Task: estimate the PBE0-D3(BJ)//ωB97X-D3(BJ) result for the gas-phase dissociative electron attachment e⁻ + Si(vinyl)Cl3 → Si(vinyl)Cl2⁻ + Cl (remark: not checked against measurements).
Answer: thermochemical threshold energy at 0 K 2.46 eV

Q: What does hybrid DFT (HSE06) give for Ru_Mo defect in a free-standing 2H-MoSe2 monolayer (remark: a hybrid suits the metal reservoir poorly; not checked against measurements)?
A: The formation energy when neutral (from hcp Ru and bcc Mo) is 2.10 eV.

Q: What does r²SCAN ΔSCF on r²SCAN+rVV10 geometries give for a C atom (bonded to 3 H and C) of intact adsorbed Si(nPr)Cl3 on hydroxylated (-111) surface of monoclinic HfO2 with 2.3 terminal and 2.3 bridging OH groups per nm² (surface coverage 0.76 nm⁻²) (remark: not checked against measurements; at best metastable, as a reacted form is lower)?
A: The core-level C 1s binding-energy shift (relative to C bonded to 3 H and C in gaseous Si(nPr)Cl3) is -0.86 eV, the initial-state part of the C 1s shift (relative to C bonded to 3 H and C in gaseous Si(nPr)Cl3) is -0.17 eV and the final-state (screening) part of the C 1s shift (relative to C bonded to 3 H and C in gaseous Si(nPr)Cl3) is -0.69 eV.

Q: What does rev-vdW-DF2 give for the surface step CoCl* + H* → Co* + HCl* on the Co/Si-terminated CoSi2(110) surface (remark: this method puts whole depositions too far uphill)?
A: The reaction energy (each species adsorbed separately) is 0.58 eV.

Q: What does ωB97X-D3(BJ) give for gaseous WF4(OH)⁻ (triplet, anion of: tetrafluoro(hydroxo)tungsten) (remark: a ground state's spin is unsure)?
A: The largest F-W-O angle is 118 degrees.

Task: estimate the rev-vdW-DF2 result for the reaction CH2OH* → HCHO* + H* on Mo/Si-terminated tetragonal MoSi2(110) (remark: not checked against measurements).
Answer: reaction energy (each species adsorbed separately) -0.84 eV

Task: estimate the DFT (r2SCAN) result for an In atom (bonded to 6 O; 3.82 Å from the defect) at an O vacancy holding two H (charge 0; as two H on metals; the missing O was bonded to 3 In and 1 Zn; nearest metals In at 2.1 Å, In at 2.2 Å, Zn at 2.3 Å, In at 3.1 Å and In at 3.2 Å) in amorphous multicomponent oxide with In, Ga and Zn cations in a mole ratio of 10:1:1 (remark: such values missed their lab check, which had only other elements; a learned potential made the glass).
Answer: quadrupole coupling C_Q of ¹¹⁵In -222 MHz and field-gradient asymmetry η 0.86

Task: estimate the RPBE on r²SCAN geometries result for zinc on an iridium site at a coherent twin boundary (CTB) on (111) in iridium in No. 225 (remark: not checked against measurements).
Answer: segregation energy (on the site nearest the fault plane, negative if bound) -0.160 eV

Q: What does ωB97M-V//r²SCAN+rVV10 give for the reaction PhPO3H2 → C6H6O3P* + H* (by O-H scission; PhPO3H2 = phenylphosphonic acid) on a-Al2O3 slab with 7.2 surface OH per nm² (simulation cell cross-section 1.11 nm²) (remark: r2SCAN+rVV10 missed its lab check on barriers; a lower path may exist; one patch of a glass that a learned potential made; other bonds change too; the slab has a lower form)?
A: The transition-state energy (relative to the separated reactants) is -1.66 eV.

Q: What does LAK on r²SCAN geometries give for an O atom (bonded to 4 In; 2.76 Å from the defect) at interstitial H (charge -1; as a hydroxyl; nearest metals In at 2.5 Å, In at 2.6 Å, In at 2.7 Å, Zn at 2.8 Å and In at 2.8 Å) in amorphous multicomponent oxide with In, Ga and Zn cations in a mole ratio of 3:1:1 (remark: such values missed their lab check; a learned potential made the glass; metals trap two of the electrons, and in HSE06 such forms are almost never as stable as charge +1; includes a lasting rearrangement of the glass)?
A: The quadrupole coupling C_Q of ¹⁷O is 1.82 MHz.

Task: estimate the r²SCAN ΔSCF on HSE06 geometries result for a Si atom (bonded to 4 C at 1.83 to 1.89 Å; 2.7 Å from the defect's centre; 5.0 Å into the 4H-SiC from the interface) at interstitial C (charge +2; 7.3 Å into the 4H-SiC from the interface) in a stack of SiO2 on 4H-SiC(11-20) (remark: atoms' shifts narrowly missed their lab check; one small model of the interface; the frozen core made Si's shifts 12% too large in test molecules).
Answer: core-level Si 2p binding-energy shift (relative to the same atom without the defect) 1.20 eV

Q: What does transition-state theory on optB88-vdW//r²SCAN+rVV10 give for the reaction HfCp(NMe2)3 → Hf(C5H5)(NMe2)2* + NMe2* (HfCp(NMe2)3 = (cyclopentadienyl)tris(dimethylamido)hafnium) at a full inhibitor layer of butylamine (bound by BuNH2 → C4H10N* + ½ H2; 6.1 per nm²) on W(110) (clean surface) (1.48 nm² surface unit cell, gas-phase pressure of 10 Pa) (remark: not checked against measurements; a surface atom is drawn up, over an unknown barrier; from a constrained structure, not a true saddle; with estimated vibrations)?
A: The log10 of the rate constant of the reaction from the adsorbed state in s⁻¹ (250 °C) is -94.2.

Task: estimate the r²SCAN+rVV10 result for Ga-substituted Pbca Hf0.5Zr0.5O2 (antipolar orthorhombic), Ga/(all cations) = 6.25%, compensating O vacancy site fraction = 1.56% (epitaxially strained to the (111) plane of the polar phase at 0% biaxial strain, in its own lowest-energy orientation, single Hf15Zr15Ga2O63 SQS).
Answer: effective coordination number of Ga 5.0, mean bond length of Ga 1.983 Å, effective coordination number of Hf 6.8, mean bond length of Hf 2.133 Å, effective coordination number of Zr 6.7 and mean bond length of Zr 2.141 Å

Q: What does ωB97M-V//ωB97X-D3(BJ) give for gas-phase cleavage of the In⁺–I bond in InI⁺ to give In⁺ and I (remark: not checked against measurements; the ion may have a lower form)?
A: The dissociation energy at 0 K is 0.12 eV.

Task: estimate the PBE0-D3(BJ)/SMD//B3LYP-D4 result for the aqueous cleavage of the Si-O bond of Si((CH2)3NH2)(OH)2-OSiH3 (a cluster model of a low-k film or a silane's monolayer) by HF2⁻ (3 further explicit waters, etchant at 1 mol/L, associative path) (remark: this method missed its lab check).
Answer: Gibbs energy barrier at 25 °C (largest rise from the reactants or any minimum reached first) 52.2 kJ/mol and log10 of the Eyring rate per bond in s⁻¹ (25 °C, 1 mol/L of etchant) 3.6

Task: estimate the harmonic transition-state theory on optB88-vdW//rev-vdW-DF2 result for the decomposition of chemisorbed or physisorbed Ti(NH2)Cl2 to surface-bound Ti(NH2)Cl and Cl on N/Ti-terminated TiN(100) (remark: the same calculation in rev-vdW-DF2 missed its lab check on barriers).
Answer: log10 of the forward rate constant in s⁻¹ (200 °C) 3.9, log10 of the forward rate constant in s⁻¹ (300 °C) 5.4, log10 of the forward rate constant in s⁻¹ (400 °C) 6.5 and log10 of the backward rate constant in s⁻¹ (300 °C, per site at unit coverages) 10.6

Q: What does DFT (PBEsol) give for rutile-type TiO2 with 2 substitutional Sc on the Ti sublattice and 1 vacancy on the O sublattice per 8-formula-unit cell (film orientation: (001), biaxial strain: 0%, configuration: lowest-energy found, space group: Imm2, axes: ideal rutile (a ≤ b), single domain, T: 0 K, strain fixed) (remark: the same calculation in r2SCAN+rVV10 missed its lab check; undoped rutile TiO2 comes out much too soft)?
A: The lowest principal static permittivity is 19.2, the middle principal static permittivity is 41.3 and the highest principal static permittivity is 59.4.

Q: What does rev-vdW-DF2 give for SiI adspecies on the Si termination of NiSi2(111)?
A: The shortest bond from adsorbate Si to surface Si is 2.44 Å, the shortest bond from adsorbate Si to surface Ni is 2.50 Å, the shortest bond from adsorbate I to surface Si is 2.79 Å and the Si-I bond length within the adsorbate is 2.71 Å.

Q: What does HSE06 on r²SCAN+rVV10 geometries give for Fe-doped Pbcn HfO2 (18.8 cat.% Fe) with compensating O vacancies on 4.69% of O sites (0 GPa, Hf26Fe6O61 quasirandom supercell, single configuration) (remark: not checked against measurements)?
A: The highest filled level relative to the polar Pca21 phase's (aligned at the anions) is -0.04 eV and the lowest empty level relative to the polar Pca21 phase's (aligned at the anions) is 0.24 eV.

Task: estimate the DFT (LDA) result for polar orthorhombic (Pca2_1) Hf0.5Zr0.5O2, Sn on 6.25% of cation sites, uncompensated O vacancies on 3.12% of O sites (unstressed, one Hf15Zr15Sn2O62 special quasi-random structure, single-domain, long axis labelled 1, positive 3 along the polarization relative to the fluorite parent phase) (remark: not checked against measurements).
Answer: piezoelectric constant e33 -1.45 C/m², piezoelectric constant e31 -1.35 C/m², piezoelectric constant e32 -1.70 C/m², piezoelectric constant e15 -0.22 C/m² and piezoelectric constant e24 0.68 C/m²

Q: What does optB88-vdW//rev-vdW-DF2 give for the F-transfer step from adsorbed BF2 to the Rh(211) surface, BF2* → BF* + F* (remark: not checked against measurements)?
A: The reaction energy (each species adsorbed separately) is 0.01 eV.

Task: estimate the optB88-vdW//rev-vdW-DF2 result for the reaction cyclo[CH2CH2CH2CHCH]* → cyclo[CH2CH2CHCHCH]* + H* on Al-terminated RuAl(100) (remark: the same calculation in rev-vdW-DF2 missed its lab check).
Answer: activation barrier from the adsorbed reactant 0.90 eV and energy of the transition state relative to the gas-phase reactant -0.24 eV

Task: estimate the DFT (r2SCAN) result for an O atom (bonded to 2 In and 2 Zn; to 1 In and 2 Zn without the defect; 2.50 Å from the defect) at interstitial H (charge -1; as H on metal; nearest metals Zn at 1.7 Å, In at 2.0 Å, Ga at 2.9 Å, Zn at 2.9 Å and Zn at 3.2 Å) in amorphous multicomponent oxide with In, Ga and Zn cations in a mole ratio of 3:1:2 (remark: such values missed their lab check; a learned potential made the glass; usually not the lowest form at this charge).
Answer: quadrupole coupling C_Q of ¹⁷O -2.86 MHz and field-gradient asymmetry η 0.40

Q: What does ωB97X-D3(BJ) give for gaseous SO2(OH)⁻ (singlet, anion of: hydroxodioxosulfur)?
A: The Hirshfeld charge on the S atom is 0.19 e, the least positive Hirshfeld charge on one lone O on the central S is -0.48 e, the most positive Hirshfeld charge on one lone O on the central S is -0.47 e and the Hirshfeld charge on the hydroxo ligand is -0.24 e.